Simulation summary

a dielectric-dependent hybrid+SOC predicts that the interface of KNbO3 with Sr0.5Pb0.5Hf0.5Sn0.5O3 on KNbO3(001) has a ΔEv (KNbO3 relative to Sr0.5Pb0.5Hf0.5Sn0.5O3) of -0.533 eV, a computed Eg(KNbO3) of 2.889 eV and a computed Eg(Sr0.5Pb0.5Hf0.5Sn0.5O3) of 4.164 eV.
r2SCAN with HSE06 band edges gives WP2 on Si(110) (remark: this method failed its lab check) an n-type Schottky barrier height of 0.52 eV and a p-type Schottky barrier height of 0.60 eV.
r²SCAN gives Nb4N5 on H-terminated diamond(001) an interface energy E_int of 1.60 J/m^2.
r2SCAN+rVV10 predicts that the PdSi(101)/InGaAs2(112) [zincblende (110)] interface (remark: this method failed a lab check: work of separation) has a work of separation of 1.24 J/m^2.
r2SCAN+rVV10 gives the W5Si3(110)/TaSb2(10-1) interface a work of separation of 2.03 J/m^2, a closest atomic contact across the interface of 2.50 Å and a contact potential difference (CPD) of -0.25 eV.
r2SCAN+rVV10 predicts that the Hf2Ge(101)/RbTmO2(10-11) interface has a closest atomic contact across the interface of 1.96 Å and a potential step due to the interface dipole of 4.56 eV.
r2SCAN+rVV10 with HSE06 band edges predicts that I4/mcm Fe2B(101) on I4/mcm BaTe2(112) (remark: this method failed a lab check: a barrier's change between two metals on one substrate) has an n-type Schottky barrier height of 0.54 eV and a p-type Schottky barrier height of 0.54 eV.
r2SCAN+rVV10 predicts that Fm-3m ScSb(100) on C2/m Ga2O3(100) (remark: this method failed a lab check: work of separation) has a work of separation of 0.66 J/m^2.
r2SCAN with HSE06 band edges gives Fe in contact with AlGaN2(000-1) (remark: this method failed its lab check) an n-type Schottky barrier height of 1.96 eV and a p-type Schottky barrier height of 2.23 eV.
r2SCAN+rVV10 gives the NiAl(110)/NiSi2(110) interface a work of separation of 2.51 J/m^2, a closest atomic contact across the interface of 2.22 Å and a contact potential difference (CPD) of 0.13 eV.
r2SCAN with hybrid band edges predicts that a-B0.6Al0.4O0.91N0.39 on 4H-SiC (remark: a learned potential made the glass) has a ΔEv (4H-SiC relative to B0.6Al0.4O0.91N0.39) of 1.278 eV.
r2SCAN with hybrid band edges gives a-LaO1.29N0.14 on 4H-SiC (remark: a learned potential made the glass) a ΔEv (4H-SiC relative to LaO1.29N0.14) of 0.559 eV.
r2SCAN+rVV10 gives bilayer GaSe a normal stiffness per unit area of 40.5 GPa/nm, a shear stiffness of 11.8 GPa/nm and an interlayer gap between outermost atomic planes of 3.300 Å.
HSE06 gives TiSi(001)/Si(111) interface with S substituted for Si (1.95×10¹⁴ atoms/cm²) (remark: a lone dopant may differ; an idealized interface; the same calculation in r2SCAN failed its lab check) an n-type SBH modulation by the interfacial dopant, relative to the undoped contact of -0.12 eV.
r2SCAN+rVV10 with HSE06 band edges gives Mo(110) on ZrO2(001) (baddeleyite structure) an n-type Schottky barrier height of 1.27 eV.
r2SCAN+rVV10 gives Au(111) on a Sr-terminated orthorhombic perovskite-structured SrZrO3(101) substrate an interfacial spacing d of 2.57 Å.